Task: estimate the r2SCAN result for Pb3O3H2I2 [#12].
Answer: cell volume per atom 24.3 Å3/atom